According to r²SCAN+rVV10, Cs2CuAs in Cmcm has a principal EFG component V_zz at the Cs site of -6.47 ×10²¹ V/m², an EFG asymmetry parameter η at the Cs site of 0.13, a magnitude of the Cs quadrupole coupling constant of 0.536 MHz, a Cs NQR frequency ν_NQR (highest line) of 0.115 MHz, a principal EFG component V_zz at the Cu site of -9.57 ×10²¹ V/m² and an EFG asymmetry parameter η at the Cu site of 0.16.
At the r2SCAN level, Al15La2Mg2 in R-3m, rhombohedral shows a principal EFG component V_zz at the La site of 2.58 ×10²¹ V/m², an EFG asymmetry parameter η at the La site of 0.00, a magnitude of the La quadrupole coupling constant of 12.8 MHz, a La NQR frequency ν_NQR (highest line) of 2.75 MHz, a principal EFG component V_zz at the Mg site of 0.06 ×10²¹ V/m² and an EFG asymmetry parameter η at the Mg site of 0.00.
According to r2SCAN, NiSc2Y in Pnma, orthorhombic has a principal EFG component V_zz at the Ni site of 8.22 ×10²¹ V/m², an EFG asymmetry parameter η at the Ni site of 0.30, a magnitude of the Ni quadrupole coupling constant of 32.2 MHz and a Ni NQR frequency ν_NQR (highest line) of 16.3 MHz.
At the r²SCAN+U level, AgFeF4 in Pmna shows a principal EFG component V_zz at the Ag site of -12.0 ×10²¹ V/m², an EFG asymmetry parameter η at the Ag site of 0.08, a principal EFG component V_zz at the Fe site of -6.38 ×10²¹ V/m² and an EFG asymmetry parameter η at the Fe site of 0.26.
At the r2SCAN level, Al3Cu2Hf3Ni in P-62m, hexagonal shows a principal EFG component V_zz at the Hf site of -18.2 ×10²¹ V/m², an EFG asymmetry parameter η at the Hf site of 0.46, a magnitude of the Hf quadrupole coupling constant of 1482 MHz, a Hf NQR frequency ν_NQR (highest line) of 311 MHz, a principal EFG component V_zz at the Ni site of -3.36 ×10²¹ V/m² and an EFG asymmetry parameter η at the Ni site of 0.00.
According to r2SCAN, rhombohedral perovskite AlBiO3 has a principal EFG component V_zz at the Bi site of -36.3 ×10²¹ V/m², an EFG asymmetry parameter η at the Bi site of 0.00, a magnitude of the Bi quadrupole coupling constant of 370 MHz, a Bi NQR frequency ν_NQR (highest line) of 61.7 MHz, a principal EFG component V_zz at the Al site of 0.43 ×10²¹ V/m² and an EFG asymmetry parameter η at the Al site of 0.00.
According to r²SCAN+rVV10, Na3AlSe3 in P21/c has a principal EFG component V_zz at the Al site of 1.47 ×10²¹ V/m², an EFG asymmetry parameter η at the Al site of 0.66, a magnitude of the Al quadrupole coupling constant of 5.22 MHz and an Al NQR frequency ν_NQR (highest line) of 1.46 MHz.
According to r2SCAN, Ga4Ru3Sc in Pmma, orthorhombic has a principal EFG component V_zz at the Sc site of 2.03 ×10²¹ V/m², an EFG asymmetry parameter η at the Sc site of 0.65, a magnitude of the Sc quadrupole coupling constant of 10.8 MHz and a Sc NQR frequency ν_NQR (highest line) of 2.21 MHz.
At the r²SCAN+U+rVV10 level, Cl8CsMn2Sr in P-3, trigonal shows a principal EFG component V_zz at the Cs site of 0.94 ×10²¹ V/m², an EFG asymmetry parameter η at the Cs site of 0.00, a magnitude of the Cs quadrupole coupling constant of 0.078 MHz, a Cs NQR frequency ν_NQR (highest line) of 0.017 MHz, a principal EFG component V_zz at the Sr site of -2.38 ×10²¹ V/m² and an EFG asymmetry parameter η at the Sr site of 0.00.
At the r²SCAN+rVV10 level, PbZrO3 in R-3 shows a principal EFG component V_zz at the Pb site of -8.60 ×10²¹ V/m², an EFG asymmetry parameter η at the Pb site of 0.00, a principal EFG component V_zz at the Zr site of 4.83 ×10²¹ V/m², an EFG asymmetry parameter η at the Zr site of 0.00, a magnitude of the Zr quadrupole coupling constant of 20.5 MHz and a Zr NQR frequency ν_NQR (highest line) of 6.16 MHz.
According to r²SCAN+U+rVV10, Cl6K3NaV in R-3c, rhombohedral has a principal EFG component V_zz at the K site of -0.87 ×10²¹ V/m², an EFG asymmetry parameter η at the K site of 0.70, a magnitude of the K quadrupole coupling constant of 1.27 MHz, a K NQR frequency ν_NQR (highest line) of 0.684 MHz, a principal EFG component V_zz at the Na site of -0.59 ×10²¹ V/m² and an EFG asymmetry parameter η at the Na site of 0.00.
At the r²SCAN+rVV10 level, C2H6CuISe in P2_1/c, monoclinic shows a principal EFG component V_zz at the I site of 28.9 ×10²¹ V/m², an EFG asymmetry parameter η at the I site of 0.71, a magnitude of the I quadrupole coupling constant of 480 MHz and an I NQR frequency ν_NQR (highest line) of 133 MHz.
According to r2SCAN, Ag2PdCl4 (silver tetrachloropalladate) in Cmce, orthorhombic has a principal EFG component V_zz at the Ag site of -4.38 ×10²¹ V/m² and an EFG asymmetry parameter η at the Ag site of 0.04.
At the r2SCAN level, Au2AgGe in P4/mmm shows a principal EFG component V_zz at the Ag site of 2.67 ×10²¹ V/m², an EFG asymmetry parameter η at the Ag site of 0.00, a principal EFG component V_zz at the Ge site of -5.27 ×10²¹ V/m², an EFG asymmetry parameter η at the Ge site of 0.00, a magnitude of the Ge quadrupole coupling constant of 25.0 MHz and a Ge NQR frequency ν_NQR (highest line) of 4.16 MHz.
At the r2SCAN level, Co3MnTa2 in R-3m, rhombohedral shows a principal EFG component V_zz at the Ta site of -0.41 ×10²¹ V/m², an EFG asymmetry parameter η at the Ta site of 0.00, a magnitude of the Ta quadrupole coupling constant of 31.4 MHz, a Ta NQR frequency ν_NQR (highest line) of 6.74 MHz, a principal EFG component V_zz at the Mn site of -1.74 ×10²¹ V/m² and an EFG asymmetry parameter η at the Mn site of 0.00.
According to r2SCAN, NiRhSr2Zn6 in Fm-3m, cubic has a principal EFG component V_zz at the Sr site of 0.00 ×10²¹ V/m², a principal EFG component V_zz at the Ni site of 0.00 ×10²¹ V/m², a principal EFG component V_zz at the Rh site of 0.00 ×10²¹ V/m², a principal EFG component V_zz at the Zn site of -12.1 ×10²¹ V/m², an EFG asymmetry parameter η at the Zn site of 0.00 and a magnitude of the Zn quadrupole coupling constant of 35.7 MHz.
According to r²SCAN+rVV10, Eu3HgO in Pm-3m, cubic has a principal EFG component V_zz at the Eu site of -21.4 ×10²¹ V/m², an EFG asymmetry parameter η at the Eu site of 0.00, a magnitude of the Eu quadrupole coupling constant of 468 MHz, a Eu NQR frequency ν_NQR (highest line) of 140 MHz, a principal EFG component V_zz at the Hg site of 0.00 ×10²¹ V/m² and a principal EFG component V_zz at the O site of 0.00 ×10²¹ V/m².
At the r2SCAN level, spinel MnCr2S4 in Fd-3m shows a principal EFG component V_zz at the Mn site of 0.00 ×10²¹ V/m², a principal EFG component V_zz at the Cr site of -0.96 ×10²¹ V/m², an EFG asymmetry parameter η at the Cr site of 0.00, a magnitude of the Cr quadrupole coupling constant of 3.50 MHz, a Cr NQR frequency ν_NQR (highest line) of 1.75 MHz and a principal EFG component V_zz at the S site of 0.55 ×10²¹ V/m².
According to r2SCAN, Cu2Se3Zr in C2/m, monoclinic has a principal EFG component V_zz at the Zr site of -4.92 ×10²¹ V/m², an EFG asymmetry parameter η at the Zr site of 0.35, a magnitude of the Zr quadrupole coupling constant of 20.9 MHz and a Zr NQR frequency ν_NQR (highest line) of 6.13 MHz.
According to r2SCAN, Ba3CaAm2O9 in P-3m1 has a principal EFG component V_zz at the Ca site of -0.068 ×10²¹ V/m², an EFG asymmetry parameter η at the Ca site of 0.00, a magnitude of the Ca quadrupole coupling constant of 0.067 MHz and a Ca NQR frequency ν_NQR (highest line) of 0.014 MHz.
At the r2SCAN level, Nb2TiZn6 in P6/mmm, hexagonal shows a principal EFG component V_zz at the Ti site of -8.71 ×10²¹ V/m², an EFG asymmetry parameter η at the Ti site of 0.00, a magnitude of the Ti quadrupole coupling constant of 52.0 MHz, a Ti NQR frequency ν_NQR (highest line) of 11.1 MHz, a principal EFG component V_zz at the Nb site of -19.9 ×10²¹ V/m² and an EFG asymmetry parameter η at the Nb site of 0.00.
At the r2SCAN level, Eu2CoAl4Ge2 in I4/mmm shows a principal EFG component V_zz at the Ge site of 0.87 ×10²¹ V/m², an EFG asymmetry parameter η at the Ge site of 0.00, a magnitude of the Ge quadrupole coupling constant of 4.11 MHz and a Ge NQR frequency ν_NQR (highest line) of 0.685 MHz.
According to r²SCAN+rVV10, PdS4Se2V2 in C2/m, monoclinic has a principal EFG component V_zz at the V site of 2.86 ×10²¹ V/m², an EFG asymmetry parameter η at the V site of 0.16, a magnitude of the V quadrupole coupling constant of 3.60 MHz, a V NQR frequency ν_NQR (highest line) of 0.769 MHz, a principal EFG component V_zz at the Se site of -15.3 ×10²¹ V/m² and an EFG asymmetry parameter η at the Se site of 0.13.
According to r2SCAN, Mn4Pd5Cu in Pmmm has a principal EFG component V_zz at the Cu site of 1.60 ×10²¹ V/m², an EFG asymmetry parameter η at the Cu site of 0.56, a magnitude of the Cu quadrupole coupling constant of 8.49 MHz and a Cu NQR frequency ν_NQR (highest line) of 4.46 MHz.